Computed values

tetragonal InGa2AlAs4 in #115 | r2SCAN | cell volume per atom 24.1 Å^3/atom
tetragonal W3MoO12 in #99, +1.6% biaxial strain in the (001) plane | PET-OMat-S (machine-learned potential) | cell volume per atom 14.6 Å^3/atom